Q: What does GGA-PBE give for InGa3AlAs5 [Imm2]?
A: The ΔHf is -0.36 eV per atom.

Q: What does r²SCAN+rVV10 give for a sheet of CdI2-type stannic selenide (1 layer) (remark: doubtful: it includes the strain energy of another functional's geometry)?
A: The ΔHf is -0.38 eV per atom.

Q: What does PBE+D3(BJ) give for a sheet of ordered InSe0.5S0.5 [P-3m1] (1 layer)?
A: The avg. NN distance rNN is 2.599 Å, the thickness excluding van der Waals radii is 5.284 Å and the lattice parameter a is 3.950 Å.

Q: What does GGA-PBEsol give for HfZrTiN3 [P3m1]?
A: The lowest Γ-point phonon frequency excluding acoustic modes (imaginary reported as negative) is 130.3 cm-1.

Q: What does rev-vdW-DF2 give for L12 LuPd3 (111) (9.3 Å film)?
A: The D(E) averaged from about 0.2 eV below to about 0.2 eV above EF is 0.550 states/eV per atom.

Task: estimate the GGA-PBE result for ordered PbS0.5Se0.5 (11-20) [R-3m] (4.3 Å film).
Answer: avg. NN distance rNN 2.763 Å, slab thickness between the outermost nuclei 1.959 Å and shortest interatomic distance d_min 2.730 Å

Task: estimate the MACE-MPA-0+D3(BJ) (machine-learned potential) result for a sheet of ZrSnS4 [P2/m] (3 layers).
Answer: cleavage energy 0.45 J/m^2

Q: What does LDA give for the (10-10) surface of NiAs-type NiBi [P63/mmc] (7.1 Å film)?
A: The work function Φ is 4.40 eV.

Task: estimate the LDA result for Sc8CuAg3Al4 [Pm-3m].
Answer: average volume per atom 18.5 Å^3/atom

Task: estimate the LDA result for IrPtSi2 (010) [P21/m] (7.1 Å film) (remark: doubtful: it includes the strain energy of another functional's geometry).
Answer: surface energy 2.44 J/m^2

Q: What does r²SCAN+SOC give for BaSr2Ca15 [C2/m]?
A: The D(E) averaged from about 0.4 eV below to about 0.4 eV above EF is 1.113 states/eV per atom.

Q: What does GGA-PBE give for Sc2O2Se [I4/mmm]?
A: The modulus of rigidity (Hill average) is 27.80 GPa, the Young's modulus E in the Hill approximation is 76.13 GPa, the elastic constant C11 is 224.6 GPa, the elastic constant C12 is 58.51 GPa, the elastic constant C13 is 37.11 GPa and the elastic constant C33 is 171.4 GPa.